Formula, Symmetry, Case, Theory, Remark, E_surf [J/m2]
MnVSb2O8(100) surface, "Cmmm, no. 65", 9.7 Å film, r2SCAN, -, 1.07
TaNi3(0001) surface, "R-3m, no. 166", 6.4 Å film, r2SCAN+rVV10, -, 2.76
U2Pd2Sn(100) surface, "P4/mbm, no. 127", 3.7 Å film, r2SCAN, doubtful: it includes the strain energy of another functional's geometry, 1.49
Sr4Au2N(001) surface, "I4/mmm, no. 139", 15.7 Å film, r2SCAN, -, 0.42
PtPd5Cu6, Cmmm, "(010) surface, 6.3 Å film", r2SCAN, -, 1.68
Ni3In(10-10) surface, "P6_3/mmc, no. 194", 13.7 Å film, PET-OMat-S (machine-learned potential), -, 1.28
SrAgCu2Sb2(10-10) surface, "P-3m1, no. 164", 7.6 Å film, r2SCAN, -, 0.73
BiAlTe3(010) surface, "P2_1/m, no. 11", 12.4 Å film, HSE06, doubtful: it includes the strain energy of another functional's geometry, 0.16
Pb3Sn2SeTe4(110) surface, "I4/mmm, no. 139", 6.3 Å film, HISS, doubtful: it includes the strain energy of another functional's geometry, 0.11
MgYGe, I4/mmm, "(001) surface, 22.7 Å film", PET-OMAD-S (machine-learned potential), -, 0.85
Au4InSi(100) surface, "P-1, no. 2", 4.5 Å film, PBEsol, -, 0.79
Cd2HgS2Te(010) surface, "Imm2, no. 44", 12.9 Å film, PET-MAD-S 1.6 (machine-learned potential), -, 0.44
Ta4MoCr(110) surface, "P4/mmm, no. 123", 8.9 Å film, HSE03, doubtful: it includes the strain energy of another functional's geometry, 2.73
Ra2PdO3(001) surface, "Immm, no. 71", 13.5 Å film, LDA, doubtful: it includes the strain energy of another functional's geometry, 0.54
Sc3Hf2ZrN6(010) surface, "C2/m, no. 12", 14.3 Å film, HSEsol, doubtful: it includes the strain energy of another functional's geometry, 3.33
Ca2ZrO4(100) surface, "Pbam, no. 55", 14.2 Å film, r2SCAN+D3(BJ)-ATM, -, 1.69
CaYCu2Ga4(110) surface, "Amm2, no. 38", 8.9 Å film, LDA, doubtful: it includes the strain energy of another functional's geometry, 1.46
In8GaBi2(010) surface, "Immm, no. 71", 8.0 Å film, PBEsol, -, 0.42
zinc metatitanate(010) surface, "Cmc2_1, no. 36", 6.8 Å film, rigid-ion Morse (force field), -, 1.36
Sr4PbSe5(100) surface, "I4/m, no. 87", 14.7 Å film, r2SCAN+rVV10, -, 0.63
Ba2Pb(001) surface, "Pnma, no. 62", 21.2 Å film, r2SCAN+rVV10, -, 0.84
TiVAs, P4/nmm, "(101) surface, 9.5 Å film", HSE06, doubtful: it includes the strain energy of another functional's geometry, 2.53
Hf2Ru6C(111) surface, "Fm-3m, no. 225", 18.3 Å film, PBEsol, -, 2.83
RuGeSi(001) surface, "P4/nmm, no. 129", 5.4 Å film, r2SCAN+SOC, -, 1.20
SrAu2Sn2(100) surface, "P4/nmm, no. 129", 4.6 Å film, PBEsol, -, 0.67
KSrRhH6(110) surface, "F-43m, no. 216", 10.8 Å film, LDA, doubtful: it includes the strain energy of another functional's geometry, 0.51
TiPdGe(11-20) surface, "P-6m2, no. 187", 6.4 Å film, r2SCAN, -, 1.76
Ca3Ni2Ga4, C2/m, "(010) surface, 8.6 Å film", mBEEF, doubtful: it includes the strain energy of another functional's geometry, 1.03
EuGa4(100) surface, "I4/mmm, no. 139", 4.3 Å film, HISS, doubtful: it includes the strain energy of another functional's geometry, 0.86
ScNbRuRh(110) surface, "F-43m, no. 216", 13.4 Å film, PBEsol, -, 1.91
V4NiGa(100) surface, "Cmmm, no. 65", 5.9 Å film, HSE06, doubtful: it includes the strain energy of another functional's geometry, 2.59
Cs3F2Cl(10-10) surface, "P-3m1, no. 164", 15.2 Å film, TM, doubtful: it includes the strain energy of another functional's geometry, 0.35